1. RhSi(110) [P2$_1$3]/BP(110) [F$\bar{4}$3m] Schottky contact: r2SCAN+rVV10 with HSE06 band edges (remark: this method failed a lab check: a barrier's change between two metals on one substrate) Schottky barrier height for electrons 1.39 eV, Schottky barrier height for holes 0.56 eV
2. Fm-3m VN(100) on I41/amd Zr9S2(110): r2SCAN+rVV10 work of separation 3.11 J m-2, d$_{min}$ (film–substrate) 2.05 angstrom, contact potential difference Φ(VN) − Φ(Zr$_9$S$_2$) 0.20 eV